Calculated properties

Crystal & Symmetry & Theory & Density ρ [g/cc] & Formation energy with respect to competing phases [meV/atom] & Cohesive energy E_c [eV per atom] \\
\hline
Na6Cd2O2(O2)3 & R3m & r2SCAN+rVV10 & 4.03 & 52 & 3.22 \\